LDA run on Mg2PN3 [Cmc21], Se substituting for P, 1 in 6 (remark: doubtful: it includes the strain energy of another functional's geometry) finished: substitution energy = 7.56 eV
r2SCAN+rVV10 run on Hf2TiCrN4 [I-4m2], W substituting for Cr, 1 in 4 (remark: doubtful: it includes the strain energy of another functional's geometry) finished: substitution energy = 1.57 eV